Computed values

formula; space group; system; theory; remark; result
In4SeS; Amm2; +1% biaxial strain in the (001) plane; DFT (PBEsol); -; "density of states within about 0.2 eV of the Fermi level 0.253 states/eV per atom; energy relative to the unstrained cell 0.663 meV/atom; mean in-plane stress, positive in tension 0.503 GPa"
Mg3Y3RhCuZn; P-62m; -; r2SCAN meta-GGA; -; "density of states within about 0.4 eV of the Fermi level 0.694 states/eV per atom; energy relative to the P-6 order 1.062 meV/atom"
KAu2P; I-42d; +0.75% biaxial strain in the (001) plane; MGGAC; -; hole mass (harmonic mean over directions) 0.351 m_e
ZrFe2In5; I4/mmm; -; DFT (PBEsol); -; volume 19 Å³ per atom
ZrWCoSi2; I-4m2; +3% biaxial strain in the (001) plane, other dimensions held; r2SCAN meta-GGA; -; net magnetic moment 0.4 μB per atom
AgCd2GaS4; Pmn21; -3% biaxial strain in the (001) plane; GLLB-SC; -; mean electron effective mass 0.17 electron masses
ordered BiSbS0.5Te2.5; P2/m; -; DFT-LDA; doubtful: it includes the strain energy of another functional's geometry; formation energy -0.2 eV per atom
La2AgHg; Fm-3m; -; DFT (PBEsol); -; "mean Fermi velocity 3.771 10⁵ m/s; shear modulus (Hill average) 13.18 GPa; Young's modulus (Hill average) 36.76 GPa; elastic constant C11 64.63 GPa; elastic constant C12 54.70 GPa; elastic constant C44 24.73 GPa"
BeZn4Te5; I-4; -; DFT (PBEsol); -; "lowest optical phonon at the zone centre (negative if imaginary) 64.58 cm⁻¹; mean electronic relative permittivity 8.698; long-wavelength refractive index (mean over directions) 2.949"
K4AuH3; Fmmm; -; DFT (PBEsol); -; volume 26 Å³ per atom
B4PNSb2; Pmm2; -; DFT (PBEsol); -; density of states within about 0.2 eV of the Fermi level 0.094 states/eV per atom
ZrScZn4; P63mc; -; r2SCAN+SOC; -; volume 16 Å³ per atom